Calculated properties

We ran HSE06 on a platinum atom occupying a rhodium lattice site (next to 6 Rh and 6 Ru) in trigonal Ru7Rh2Ni (space group P3m1, no. 156) (25% Pt) and found that its density of states within about 0.4 eV of the Fermi level is 0.722 states/eV per atom.
We ran PET-OMat-S (machine-learned potential) on L12 SnNi3 and found that its shear modulus (Hill average) is 74.62 GPa, its Young's modulus (Hill average) is 194.2 GPa, its elastic constant C11 is 234.9 GPa, its elastic constant C12 is 126.4 GPa, its elastic constant C44 is 92.37 GPa and its Poisson's ratio (Hill average) is 0.301.
We ran rev-vdW-DF2 on tetragonal ZrAuGa2 (space group P4/mmm, no. 123) and found that its density of states within about 0.4 eV of the Fermi level is 0.385 states/eV per atom.
We ran PBEsol on a samarium atom occupying an yttrium lattice site in monoclinic Y2C3N6 (space group C2/m, no. 12) (1 in 6) and found that its substitution energy is 1.14 eV.
When a neutral oxygen interstitial in monoclinic Zr3Ta5C8 (space group Cm, no. 8) (48-atom cell, from the pure elements) is calculated with PBEsol, the formation energy is 1.13 eV.
We ran HSE06 on triclinic Ga5AlP5As (space group P1, no. 1) and found that its theoretical widest gap near the Fermi level is 1.276 eV and its theoretical gap between filled and empty levels is 1.276 eV.
When CsCl-type RhZn is calculated with r2SCAN, the formation energy is -0.43 eV/atom.
We ran TM on a neutral germanium vacancy defect (4-fold site) in tetragonal Sr2Au4Ge3As (space group P-4m2, no. 115) (30-atom cell, from the pure elements) (remark: doubtful: it includes the strain energy of another functional's geometry) and found that its formation energy is 0.56 eV.